Computed values

Calculations on Cu diffusion via vacancies in OsAl (space group Pm-3m, No. 221) (replacing osmium, with an osmium-site vacancy as its partner) with optB86b-vdW on r2SCAN geometries (remark: not checked against measurements) yield an impurity–vacancy binding energy (positive if attractive) of 0.24 eV. Calculations on Zn diffusion via vacancies in niobium nitride (NbN) (space group P-6m2, No. 187) (replacing nitrogen, with a nitrogen-site vacancy as its partner) with RPBE on r2SCAN geometries (remark: not checked against measurements) yield an impurity–vacancy binding energy (positive if attractive) of 0.56 eV. With DFT-r2SCAN, we obtain for Sn diffusion via vacancies in divanadium nitride (V2N) (space group P-31m, No. 162) (replacing vanadium, with a vanadium-site vacancy as its partner) (remark: not checked against measurements; the host rearranges differently round the pair and the lone vacancy) an impurity–vacancy binding energy (positive if attractive) of 1.42 eV. With DFT-r2SCAN, we obtain for Ca diffusion via vacancies in tantalum nitride (TaN) (space group P-62m, No. 189) (replacing tantalum, with a tantalum-site vacancy as its partner) (remark: not checked against measurements; may not be converged with the cell's size) an impurity–vacancy binding energy (positive if attractive) of -0.50 eV. With DFT-r2SCAN, we obtain for Fe migration by the vacancy mechanism in HfB2 (space group P6/mmm) (on Hf's site, paired with a vacancy of Hf) (remark: not checked against measurements; may not be converged with the cell's size) an impurity–vacancy binding energy (positive if attractive) of -0.08 eV. With PBEsol on r2SCAN geometries, we obtain for Zr diffusion via vacancies in trinickel silicide (Ni3Si) (space group Pm-3m, No. 221) (replacing nickel, with a nickel-site vacancy as its partner) (remark: not checked against measurements) an impurity–vacancy binding energy (positive if attractive) of 0.70 eV. Calculations on Cu migration by the vacancy mechanism in AuAl2 (space group Fm-3m) (on Al's site, paired with a vacancy of Al) with PBEsol on r2SCAN geometries (remark: not checked against measurements) yield an impurity–vacancy binding energy (positive if attractive) of 0.05 eV. With PBEsol on r2SCAN geometries, we obtain for Be diffusion via vacancies in tantalum carbide (TaC) (space group Fm-3m, No. 225) (replacing tantalum, with a tantalum-site vacancy as its partner) (remark: not checked against measurements; the lowest pair isn't fully relaxed) an impurity–vacancy binding energy (positive if attractive) of -0.08 eV.